Si2H6 adsorbed on (CH3)3CN-precovered Mo(110) with 2.9 (CH3)3CN per nm², surface cell area 1.75 nm²; optB88-vdW//rev-vdW-DF2 (remark: the same calculation in rev-vdW-DF2 missed its lab check on clean surfaces; it may split as it lands); adsorption energy (negative if bound): -0.45 eV
Zr(NMe2)4 adsorbed on α-cristobalite SiO2(101) with 4.9 Si-CH3 per nm², coverage 0.61 × 10¹⁴ cm⁻², molecular state; RPBE-D3//r2SCAN+rVV10 (remark: not checked against measurements); adsorption energy (negative if bound): -0.64 eV
GeH2(ads) on clean Cu(111), coverage 1.14 × 10¹⁴ cm⁻², molecular state; RPBE (remark: the same calculation in r2SCAN+rVV10 missed its lab check; at best metastable, as a reacted form is lower in r2SCAN+rVV10); adsorption energy (negative if bound): -1.78 eV
CH3CH2NHCH3 adsorbed on Ru(10-15); RPBE//rev-vdW-DF2 (remark: the same calculation in rev-vdW-DF2 missed its lab check); adsorption energy (negative if bound): -0.65 eV; formation energy (against CH4(g), NH3(g) and H2(g)): 2.25 eV
N2 adsorbed on amorphous HfO2 with 6.7 OH per nm², coverage 0.84 per nm², intact; ωB97M-V//r2SCAN+rVV10 (remark: not checked against measurements; one small patch, and a learned potential made the glass); adsorption energy (negative if bound): -0.31 eV
TiCl4 adsorbed at the bare (-111) face of monoclinic ZrO2, coverage 0.75 × 10¹⁴ cm⁻², molecular state; HSE06-D3//r2SCAN+rVV10 (remark: not checked against measurements); adsorption energy (negative if bound): -3.39 eV
GaEt3 adsorbed on bare TiN(111), ending in Ti, coverage 1.08 × 10¹⁴ cm⁻², molecular state; rev-vdW-DF2 (remark: the same calculation in r2SCAN+rVV10 missed its lab check; at best metastable, as a reacted form is lower in r2SCAN+rVV10); adsorption energy (negative if bound): -2.44 eV
WCl6 adsorbed on Si(100)-(2×1), with one Cl on each dimer atom, coverage 0.85 per nm², intact; HSE06-D3//r2SCAN+rVV10 (remark: not checked against measurements); adsorption energy (negative if bound): -0.46 eV
atomic N adsorbed on bare α-MoO3(010), adsorbate surface density 0.77 × 10¹⁸ m⁻²; RPBE-D3//r2SCAN+rVV10 (remark: not checked against measurements; at best metastable, as a reacted form is lower in r2SCAN+rVV10; a bond of the surface opens); adsorption energy (negative if bound): -2.24 eV; adsorption energy (against half a free N2 molecule): 2.82 eV
Si(OEt)4 adsorbed on fluorinated α-Al2O3(0001), with 15.3 bridging F per nm², coverage 0.73 × 10¹⁴ cm⁻², molecular state; HSE06-D3//r2SCAN+rVV10 (remark: not checked against measurements); adsorption energy (negative if bound): -0.80 eV
SiCl4 adsorbed on Si-terminated NiSi2(111) precovered with 2.6 Me-amd per nm², 1.54 nm² cell, Me-amd: N,N'-dimethylacetamidinate; rev-vdW-DF2 (remark: this method missed its lab check on clean surfaces); adsorption energy (negative if bound): -0.40 eV
MoO2Cl2 on Si-terminated tetragonal MoSi2(112) with 7.3 preadsorbed O atoms per nm², surface cell area 1.24 nm²; RPBE//rev-vdW-DF2 (remark: the same calculation in rev-vdW-DF2 missed its lab check on clean surfaces; the surface itself rearranges; an adsorbed state may be short-lived; it may split as it lands; the layer has a lower arrangement that the search missed; may include a further rebuilding of the surface); adsorption energy (negative if bound): -1.48 eV
HF adsorbed on fluorinated rutile TiO2(110), with 5.2 terminal F and 5.2 bridging F per nm², coverage 0.87 per nm², intact; r2SCAN+rVV10 (remark: not checked against measurements; depends on the slab's thickness; the surface is metastable, as it has a lower form); adsorption energy (negative if bound): -0.30 eV
PhSH adsorbed on amorphous Si2N2O with 1.7 NH2, 3.4 OH and 3.4 NH per nm², coverage 0.85 × 10¹⁴ cm⁻², molecular state; HSE06-D3//r2SCAN+rVV10 (remark: not checked against measurements; one small patch, and a learned potential made the glass; the surface is metastable, as it has a lower form); adsorption energy (negative if bound): -0.88 eV
SiF2I2 adsorbed on the Si-terminated Mo5Si3(110) surface; r2SCAN+rVV10//rev-vdW-DF2 (remark: the same calculation in rev-vdW-DF2 missed its lab check); adsorption energy (negative if bound): -0.59 eV; formation energy (against HF(g), SiH4(g), HI(g) and H2(g)): -4.58 eV
Ta(NtBu)(NEt2)3 adsorbed on β-Si3N4(0001) with 6.0 NH2 and 6.0 NH per nm², coverage 0.67 × 10¹⁴ cm⁻², molecular state; HSE06-D3//r2SCAN+rVV10 (remark: not checked against measurements); adsorption energy (negative if bound): -1.05 eV